Calculated properties

trigonal potassium barium bismuth oxide (KBa5Bi6O18) in P3; r2SCAN; net magnetic moment 0.0 μB/atom